r2SCAN+rVV10 predicts that ordered Sn0.5Ge0.5Sb [R-3m] has a number of electrons in occupied 4p states per Ge atom of 2.5, a centre of gravity of the occupied Ge 4p states with respect to the Fermi energy of -3.59 eV, a number of electrons in occupied 5s states per Sb atom of 1.7, a centre of gravity of the occupied Sb 5s states with respect to the Fermi energy of -9.12 eV, a number of electrons in occupied 5p states per Sb atom of 3.2 and a centre of gravity of the occupied Sb 5p states with respect to the Fermi energy of -3.07 eV.